B-V<sub>2</sub>O<sub>5</sub> (space group C2/c), wavelength: 248, thickness: 2000, diameter: 80, bias: 5, gap: HSE06, bands: semilocal | a photodiode's simulation (drift-diffusion, with HSE06's gap and AMSET on r2SCAN's bands) | quantum efficiency at 248 nm 100 %
Hf<sub>7</sub>PtBa<sub>8</sub>O<sub>24</sub> (space group C2/m), ISPIN = 1 | r2SCAN+rVV10 | density 8.28 g/cm³ | cohesive energy 6.94 eV/atom